Simulation summary

Q: What does r2SCAN+D4 give for As1 O2 S4 Sb3 (P1)?
A: The electron effective mass for density of states calculations is 0.83 mₑ, the smallest vertical gap to the next band up among states near the conduction band edge is 0.27 eV, the minimum directional electron effective mass is 0.17 mₑ, the electron effective mass in the heaviest direction is 3.48 mₑ, the energy of the next band above the CBM at the same k-point, relative to the CBM is 0.39 eV and the m*_DOS,h is 1.01 mₑ.